Computed values

compound	symmetry	case	method	result
MgAgAs (410)	Pnma	-	r²SCAN	work function φ 4.7 eV
Ga4SnSb2Te	I-4	temperature: 600, bands: hse06, carriers: electrons, doping: 19	AMSET without the carriers' screening of phonons (r²SCAN's bands fitted to HSE06's, with spin-orbit coupling)	polar optical phonon (POP) fraction of intrinsic electron scattering at 600 K 75 %; 1/τ_POP (electrons, pure crystal, 600 K) 11.4 per ps; AMSET n-type conductivity at 600 K for n = 10¹⁹ cm⁻³ 672 S/cm; thermoelectric power from AMSET for 10¹⁹ electrons/cm³ at 600 K -246 μV K⁻¹
PbTa2O6	C2/c	-	HSE06	enthalpy of formation -2.6 eV per atom
CaAuCd	Pnma	-	r²SCAN	enthalpy of formation -0.7 eV per atom
BeHfTe	Cmcm	-	the bands' velocities (r²SCAN, with PBEsol's spin-orbit correction)	r²SCAN intraband plasma frequency with spin-orbit coupling correction, if any 2.98 eV
InAl2P3	Cc	-	r²SCAN	modulus of rigidity 45 GPa; Young's modulus E 115 GPa
Ca2V2O7	P-1	-	r²SCAN, of the electrons alone, at long wavelengths	double refraction 0.192; optical index n 1.943
K2Ni12As7	P-6	-	r²SCAN, from the Fermi surface	average unscreened plasma frequency 2.49 eV
Lu2ZnSe4	Fd-3m	-	HSE06	calculated smallest direct gap 1.11 eV; calculated E_g^SOC 0.94 eV
BaGa2Sb2O7 (0001)	R32	-	r²SCAN	surface energy 0.7 J/m²
BaDy2O4	Pnma	-	r²SCAN+rVV10	atomic volume 15 A^3/atom
orthorhombic CrVO4	Cmcm	-	r²SCAN+DMFT at 600 K with no U on the anions, paramagnetic, at long wavelengths	long-wavelength index of refraction from dynamical mean-field theory 2.35
HfNbC2	R-3m	-	r²SCAN	ρ(300 K) for 8 nm × 8 nm wire from r2SCAN 34.3 μΩ cm
Fe6Ga2Al	P-3m1	double counting: fixed, bands: r2scan, kelvin: 600, wavelength: 5000	r²SCAN+DMFT at 600 K with a fixed double counting, paramagnetic, from the conductivity under 0.5 eV	effective plasma frequency ω_p from the DMFT optical spectral weight below 0.5 eV 3.92 eV
Ta2TeSe2	P2_1/m	-	G₀W₀@r²SCAN	hot-electron lifetime at 2 eV (G0W0) 6.1 fs; mean free path for inelastic scattering of 2 eV electrons at the G0W0 level 1.5 nm; mean free path for inelastic scattering of 5 eV electrons at the G0W0 level 0.7 nm; quasihole lifetime at 2 eV from one-shot GW 5.0 fs; hole λ_inel (2 eV, G₀W₀) 1.77 nm
Y2CuGe3	Fmmm	-	r²SCAN+rVV10	theoretical density 6.47 g/cm³; ΔE vs. competing phases 15 meV per atom; cohesive energy per atom 4.93 eV per atom; N(E_F) 0.26 per eV per atom